r2SCAN gives RbGaBP2O8(OH) (space group No. 14) an average QTAIM atomic volume of Rb of 26.5 Å3, an average QTAIM atomic volume of Ga of 6.7 Å3, an average QTAIM atomic volume of H of 3.0 Å3, an average QTAIM atomic volume of B of 1.1 Å3, an average QTAIM atomic volume of P of 2.7 Å3 and an average QTAIM atomic volume of O of 15.2 Å3.
r²SCAN+U gives Na2AgMnF8 (sodium silver manganese fluoride) (space group No. 65) a net spin moment of 0.00 Bohr magnetons per atom.
r²SCAN+rVV10 predicts that SrSn4Se6 (strontium tin selenide) (space group No. 1) has an energy above the convex hull of 90 meV/atom, an E_coh per atom of 3.64 eV atom⁻¹, a ρ_calc of 5.28 g/cm^3 and a formation energy per atom including spin-orbit coupling of -0.720 eV atom⁻¹.
r2SCAN gives the Ti-Bi compound Ti3Bi (space group No. 223) a ⟨q_Bader⟩(Ti) of 0.54 e and a ⟨q_Bader⟩(Bi) of -1.63 e.
r2SCAN predicts that Cs3Ag2AcF9 (cesium silver actinium fluoride) (space group No. 164) has a plasma frequency ω_p of 0.54 eV, an rms Fermi velocity ⟨v_F²⟩^(1/2) of 1.02 ×10⁵ m/s, an electrical resistivity times electron MFP of 195 ×10⁻¹⁶ Ω m², a lowest Drude plasma frequency of 0.38 eV, a maximum plasma frequency of 0.60 eV and an electrical resistivity times electron mean free path (ρ·λ) for transport along the best axis of 167 ×10⁻¹⁶ Ω m².
r2SCAN predicts that YAgSi (yttrium silver silicide) (space group No. 11) has a ⟨q_Bader⟩(Y) of 1.67 e, a ⟨q_Bader⟩(Ag) of -0.53 e and a ⟨q_Bader⟩(Si) of -1.14 e.
r2SCAN predicts that the Pd-Cu-Ag compound PdCuAg (space group No. 12) has a Cu NQCC (absolute value) of 5.98 MHz, a position of the highest-frequency peak in the copper NQR spectrum of 3.02 MHz, an electric field gradient V_zz at Ag of 1.22 ×10²¹ V/m² and a η of the EFG at Ag of 0.01.
r2SCAN predicts that ZrPd5 (space group Cmmm) has an electric field gradient V_zz at Zr of 1.30 ×10²¹ V/m², a η of the EFG at Zr of 0.48, a Zr NQCC (absolute value) of 5.55 MHz and a position of the highest-frequency peak in the zirconium NQR spectrum of 1.60 MHz.
r²SCAN+U predicts that CaMo3(BO3)4 (space group No. 5) has a magnetization of 0.43 T.
r2SCAN predicts that CaScF5 (calcium scandium fluoride) (space group No. 71) has a Sc NQCC (absolute value) of 11.1 MHz and a position of the highest-frequency peak in the scandium NQR spectrum of 2.35 MHz.
r2SCAN gives the Sc-Zn-In compound Sc4Zn3In (space group No. 166) an imaginary part of the interband dielectric function at 3 eV of 13 and an imaginary part of the interband dielectric function at 5 eV of 7.4.
r²SCAN+rVV10 predicts that BiPCl (space group C2/m) has an average QTAIM atomic volume of Bi of 25.0 Å3, an average QTAIM atomic volume of P of 23.4 Å3 and an average QTAIM atomic volume of Cl of 30.5 Å3.